Calculated properties

Crystal  System  Functional  Remark  Result
thermal atomic layer deposition of NiAl from Ni(CH2CHCH2)2, followed by Al(CH3)3 and then H2, on the mixed Al/Ni-terminated NiAl(110) surface  doses: 10 Pa for 2 s then 100 Pa for 10 s then 100 Pa for 10 s, with 5 s purges  a mean-field microkinetic model on optB88-vdW//rev-vdW-DF2 (worse than guessing on published processes)  this model missed its lab check; growth from the precursor alone may be false; the model has no sink for the precursor's carbon, so any that stays limits growth; no growth of NiAl, with solid C favoured; that may be false, as this functional puts deposition too far uphill  net Al growth per cycle (100 °C) 0.00 atoms/nm²; net Ni growth per cycle (100 °C) 0.00 atoms/nm²
thermal ALD of TiAl on Al-terminated γ-TiAl(110) from Ti(N(CH3)2)2Cl2, then AlI3, then H2  doses: 10 Pa for 2 s then 100 Pa for 10 s then 100 Pa for 10 s, with 5 s purges  a mean-field microkinetic model on r²SCAN+rVV10//rev-vdW-DF2 (worse than guessing on published processes)  this model missed its lab check; growth from the precursor alone may be false; the model has no sink for the precursor's carbon, so any that stays limits growth; saturation is unsure, as dense layers rebuild the surface; the slab's lower magnetic state isn't used; no growth of TiAl, with solid TiC favoured; that may be false, as this functional puts deposition too far uphill  net Al growth per cycle (100 °C) 0.00 atoms/nm²; net Ti growth per cycle (100 °C) 0.00 atoms/nm²; net Al growth per cycle (200 °C) 0.00 atoms/nm²; net Ti growth per cycle (200 °C) 0.00 atoms/nm²